Calculated properties

2H-CuYO₂, +1.2% shear strain between [11-20] and [1-100] / DFT-r2SCAN / avg. NN distance rNN: 1.925 Å / shortest Y–neighbor distance in the first coordination shell: 2.277 Å / distance from yttrium to the furthest atom in its first coordination sphere: 2.288 Å
intermetallic MnGa₄ (Im3̄m), +2% biaxial strain in the (111) plane, other dimensions held / DFT-r2SCAN / avg. NN distance rNN: 2.438 Å / shortest Ga–neighbor distance in the first coordination shell: 2.413 Å / distance from gallium to the furthest atom in its first coordination sphere: 2.456 Å
Y2O2Te (I4/mmm), +1.6% biaxial strain in the (110) plane, other dimensions held / DFT-PBEsol / avg. NN distance rNN: 2.475 Å / shortest O–neighbor distance in the first coordination shell: 2.236 Å / distance from oxygen to the furthest atom in its first coordination sphere: 2.236 Å
NbAs2 (C2/m), +1.5% biaxial strain in the (001) plane, other dimensions held / DFT-r2SCAN / avg. NN distance rNN: 2.637 Å / shortest As–neighbor distance in the first coordination shell: 2.479 Å / distance from arsenic to the furthest atom in its first coordination sphere: 3.111 Å
Ru2HfGe2 (I4/mmm), on the lattice of Co2HfGe2 / DFT-r2SCAN / avg. NN distance rNN: 2.411 Å / average Ru-site bond length (4 nearest neighbors): 2.325 Å
AgAlSn (F-43m), on the lattice of PtAlSn / DFT-r2SCAN / avg. NN distance rNN: 2.670 Å / average Ag-site bond length (8 nearest neighbors): 2.670 Å
zircon-type LuVO4 (I41/amd), +2% uniaxial strain along [110], other dimensions held / DFT-r2SCAN / avg. NN distance rNN: 1.804 Å / shortest O–neighbor distance in the first coordination shell: 1.710 Å / distance from oxygen to the furthest atom in its first coordination sphere: 1.710 Å
W4V2CN5 (P3m1), on the lattice of Nb4V2CN5 / DFT-r2SCAN / avg. NN distance rNN: 2.157 Å / average W-site bond length (6 nearest neighbors): 2.174 Å